We ran r²SCAN on Zr2ZnGa9 (P4/mmm) and found that its bandwidth of hyperbolic dispersion is 0.00 eV and its mean imaginary part of the interband dielectric function from 800 to 2500 nm is 68.
We ran HSE on LaPd2Au3 (Imm2) and found that its calculated E_g^SOC is 0.00 eV.
When Cs2MoSCl5 (I4mm) is calculated with r²SCAN+U+rVV10, the Cs 5p electron count per atom (filled states) is 6.0, the normalized first moment of the occupied Cs 5p projected density of states about the VBM is -6.19 eV, the Mo 4d electron count per atom (filled states) is 4.5, the S 3p electron count per atom (filled states) is 4.2, the normalized first moment of the occupied S 3p projected density of states about the VBM is -1.70 eV and the Cl 3p electron count per atom (filled states) is 5.5.
When ordered FeSb0.5As1.5 (Pm) is calculated with r²SCAN, the As 4s electron count per atom (filled states) is 1.7, the mean energy of the filled arsenic 4s states measured from the Fermi level is -11.01 eV, the As 4p electron count per atom (filled states) is 3.5 and the mean energy of the filled arsenic 4p states measured from the Fermi level is -3.41 eV.
We ran r²SCAN+rVV10 on RbAl2Br8 (C2/m) and found that its enthalpy of formation is -1.2 eV atom⁻¹.
We ran HSE on Rb6US6 (R-3) and found that its calculated electronic band gap is 2.4 eV.
When Rb3Pb2USe6 (C2/m) is calculated with r²SCAN+rVV10, the electron effective mass at 5° from the normal to the ab plane is 8.7 m0, the electron effective mass along b is 12 m0 and the effective mass m_n* for electrons 5° away from the a axis is 37 m0.
When Zr4Ru3Ir (Pmmm) is calculated with r²SCAN, the mean imaginary part of the interband dielectric function from 800 to 2500 nm is 33.
When RbUOBr4 (C2/m) is calculated with r²SCAN+rVV10, the average partial charge on rubidium by Bader partitioning is 0.85 e, the average partial charge on uranium by Bader partitioning is 2.53 e, the average partial charge on oxygen by Bader partitioning is -1.09 e and the average partial charge on bromine by Bader partitioning is -0.57 e.
We ran r²SCAN on Mo2Cr3B4 (P21/c) and found that its avg. Bader vol. (Mo) is 12.4 Å^3, its avg. Bader vol. (Cr) is 8.7 Å^3 and its avg. Bader vol. (B) is 8.7 Å^3.
We ran r²SCAN+rVV10 on Ba4Bi2S (I4/mmm) and found that its VB1–VB2 splitting is 0.12 eV.
When KBr2F (P4/mmm) is calculated with r²SCAN+rVV10, the VB1–VB2 splitting is 0.77 eV.
We ran r²SCAN+U on Cu2NiO4 (C2/c) and found that its Cu 3d electron count per atom (filled states) is 9.1, its normalized first moment of the occupied Cu 3d projected density of states about the VBM is -4.51 eV, its Ni 3d electron count per atom (filled states) is 8.1, its normalized first moment of the occupied Ni 3d projected density of states about the VBM is -2.91 eV, its O 2p electron count per atom (filled states) is 5.0 and its normalized first moment of the occupied O 2p projected density of states about the VBM is -3.29 eV.
When Ba2Ag2ZnO2Se2 (I4/mmm) is calculated with r²SCAN shifted to the HSE06 gap, the long-wavelength index of refraction is 2.50, the optical dielectric constant is 6.25, the real part of the complex refractive index at 589 nm is 2.66, the optical birefringence (λ → ∞) is 0.119, the birefringence value (Δn) at λ = 589 nm is 0.304 and the absorption threshold for vertical transitions at α = 1 μm⁻¹ is 1.49 eV.
We ran r²SCAN with spin–orbit coupling on V2Rh3Pd3 (Pmmm) and found that its orbital magnetic moment of vanadium with spins along c is -0.013 Bohr magnetons and its orbital moment μ_L of V for spins parallel to the a axis is -0.015 Bohr magnetons.
We ran r²SCAN on La2PtAl6Ge4 (R-3m) and found that its 11 component of the elastic stiffness tensor in Voigt notation is 157 GPa, its 12 component of the elastic stiffness tensor in Voigt notation is 47.0 GPa, its 13 component of the elastic stiffness tensor in Voigt notation is 49.9 GPa, its 33 component of the elastic stiffness tensor in Voigt notation is 151 GPa, its 44 component of the elastic stiffness tensor in Voigt notation is 46.4 GPa and its 14 component of the elastic stiffness tensor in Voigt notation is 12.6 GPa.